Computed values

* 1T-TiTe2 (space group P-3m1): HSE06+D3(BJ) density of states within about 0.4 eV of the Fermi level 0.316 states/eV per atom
* B2 RhAl (space group Pm-3m), Ru substituting for Al, 6.25% Ru: DFT (PBEsol) density of states within about 0.4 eV of the Fermi level 0.458 states/eV per atom, spin polarisation near the Fermi level -11.84 %
* CuTa3 (space group Pm-3n): r2SCAN meta-GGA density of states within about 0.4 eV of the Fermi level 1.101 states/eV per atom
* Ir2Y5 (space group P-1), palladium-for-iridium substitution, 1 of 8 replaced: r2SCAN+SOC density of states within about 0.4 eV of the Fermi level 0.946 states/eV per atom
* Hf4Cu3AgGe8 (space group I-42m): DFT (PBEsol) density of states within about 0.4 eV of the Fermi level 0.359 states/eV per atom, energy of mixing from HfCuGe2 and HfAgGe2 in the P4/nmm structure 13.45 meV/atom
* La2Te5 (space group P21/m), phosphorus-for-tellurium substitution (site 5 of 5), 1 of 20 replaced: HSE06+D3(BJ) density of states within about 0.4 eV of the Fermi level 0.169 states/eV per atom
* Ni5Pt2Fe2Mn (space group P4/mmm), copper-for-nickel substitution (next to 4 Fe, 4 Ni and 4 Pt), x_Cu = 20%: HSE06 hybrid DFT (remark: doubtful: it relaxed to a cell whose proportions differ from the given one's by over 8%) density of states within about 0.4 eV of the Fermi level 0.397 states/eV per atom, spin polarisation near the Fermi level -42.85 %, net spin moment of the cell 14.47 μB, largest spin moment on one atom 4.069 μB
* Nb3Te4 (space group P63/m), I substituting for Te (6-fold site), 1 in 16: r2SCAN+rVV10+SOC density of states within about 0.4 eV of the Fermi level 0.393 states/eV per atom